Simulation summary

Crystal & Space group & System & Method & Remark & Result \\
\hline
α-aluminum oxide & - & Os dopant on an Al site, total magnetic moment 2 μB for q = +1 and 1 μB for q = 0 & HISS & - & generalised configuration coordinate offset ΔQ between the +1 and 0 charge states 0.98 amu^½ Å; maximum ionic displacement between the +1 and 0 charge states 0.09 angstrom \\
O-vacancy defect near the Hf0.5Zr0.5O2(100) (orthorhombic)/SiO2 (amorphous) interface & - & distance to interface 1 = 0.6 Å, in a-SiO2, nearest neighbors 1 × Hf, 1 × Si & HSE06 & one site in one model; includes a wider rearrangement of the stack; not converged with the cell's size; this method missed its lab check; includes rebonding & mass-weighted structural difference between the equilibrium geometries in charge states +2 and 0 19.1 amu^½ Å \\
O vacancy near the interface of HfO2 on SiO2 on Si(001) & - & 2.7 Å into the amorphous SiO2 from interface 2, the first interface of SiO2 with HfO2, at a site bonded to 2 Si & HSE06 & one site in one model; one charge is only metastable; not converged with the cell's size; this method missed its lab check; includes rebonding & mass-weighted structural difference between the equilibrium geometries in charge states +2 and 0 15.8 amu^½ Å \\
diamond cubic silicon & No. 227 & pair made of Au on a lattice site and Sb on a lattice site, total magnetic moment 1 μB for q = +1 and 2 μB for q = 0 & HSE06 & the spin is unsure & generalised configuration coordinate offset ΔQ between the +1 and 0 charge states 1.93 amu^½ Å; maximum ionic displacement between the +1 and 0 charge states 0.12 angstrom \\
monoclinic gallium(III) oxide & - & Te dopant on an O site, 3-fold Ga-coordinated O site, mean distance 1.91 Å, total magnetic moment 1 μB for q = +3 and 0 μB for q = +2 & HSE06 & one charge is never the lowest (negative U) & generalised configuration coordinate offset ΔQ between the +3 and +2 charge states 4.18 amu^½ Å; maximum ionic displacement between the +3 and +2 charge states 0.32 angstrom \\
diamond-cubic germanium & - & interstitial Zn atom, total magnetic moment 1 μB for q = +1 and 0 μB for q = 0 & HSE06 & - & generalised configuration coordinate offset ΔQ between the +1 and 0 charge states 0.51 amu^½ Å; maximum ionic displacement between the +1 and 0 charge states 0.01 angstrom \\
InGaZnO4 (IGZO) & No. 10 & Co dopant on a Ga site, ordered cation arrangement, net magnetization 3 μB (q = +1), 4 μB (q = 0) & DD-r²SCAN & the spin is unsure & generalised configuration coordinate offset ΔQ between the +1 and 0 charge states 1.86 amu^½ Å; maximum ionic displacement between the +1 and 0 charge states 0.17 angstrom \\
4H-SiC & P63mc & Cu on Si's site, on the hexagonal site of Si, net spin 2 μB at charge +1 and 3 μB at charge 0 & HSE06 & the spin is unsure & generalised configuration coordinate offset ΔQ between the +1 and 0 charge states 0.58 amu^½ Å; maximum ionic displacement between the +1 and 0 charge states 0.04 angstrom \\
hexagonal gallium nitride & - & Mn dopant on a Ga site, total magnetic moment 2 μB for q = +2 and 3 μB for q = +1 & HSE06 & - & generalised configuration coordinate offset ΔQ between the +2 and +1 charge states 1.35 amu^½ Å; maximum ionic displacement between the +2 and +1 charge states 0.15 angstrom \\
low quartz (silica) & - & pair made of a B dopant on a Si site and an O-site vacancy, M_tot = 0 μ_B at q = +1, M_tot = 1 μ_B at q = 0, metastable state at q = +1 & r2SCAN & - & generalised configuration coordinate offset ΔQ between the +1 and 0 charge states 3.55 amu^½ Å; maximum ionic displacement between the +1 and 0 charge states 0.60 angstrom \\
zinc-blende gallium arsenide & No. 216 & Hf dopant on a Ga site, total magnetic moment 0 μB for q = +1 and 1 μB for q = 0 & HISS & - & generalised configuration coordinate offset ΔQ between the +1 and 0 charge states 1.26 amu^½ Å; maximum ionic displacement between the +1 and 0 charge states 0.03 angstrom \\
baddeleyite-type hafnia & - & Co dopant on a Hf site, total magnetic moment 5 μB for q = 0 and 4 μB for q = -1 & r2SCAN & the same atoms are lower as another defect; the spin is unsure & generalised configuration coordinate offset ΔQ between the 0 and -1 charge states 1.60 amu^½ Å; maximum ionic displacement between the 0 and -1 charge states 0.09 angstrom \\
beta-silicon nitride & - & interstitial C atom, M_tot = 1 μ_B at q = +3, M_tot = 0 μ_B at q = +2, metastable state at q = +2 & HISS & - & generalised configuration coordinate offset ΔQ between the +3 and +2 charge states 1.55 amu^½ Å; maximum ionic displacement between the +3 and +2 charge states 0.22 angstrom \\
near-interface O vacancy in SiO2/Si(111) & - & within a-SiO2, 2.5 Å beyond interface 2, first shell of 2 Si & HSE06 & one site in one model; one charge is only metastable; a lower state of another sort isn't counted; this method missed its lab check; includes rebonding & mass-weighted structural difference between the equilibrium geometries in charge states +1 and 0 8.8 amu^½ Å \\
H interstitial near the amorphous Al2O3/amorphous In3GaZn2O8 interface & - & within amorphous In3GaZn2O8, 2.8 Å off interface 1, attached to 1 O in charge state q = +1, to 1 In and 1 Zn in charge state q = -1 & HSE06 & one site in one model; one charge is only metastable; its depth differs with its charge; this method missed its lab check; includes rebonding & mass-weighted structural difference between the equilibrium geometries in charge states +1 and 0 9.6 amu^½ Å \\
an O vacancy near the interface of amorphous HfO2 on amorphous In2O3 & - & 6.5 Å into the amorphous In2O3 from interface 1, at a site bonded to 4 In & HSE06 & one site in one model; one charge is only metastable; the glass itself may hold the carrier; a lower structure may be missing; this method missed its lab check; includes rebonding & mass-weighted structural difference between the equilibrium geometries in charge states +2 and 0 13.8 amu^½ Å \\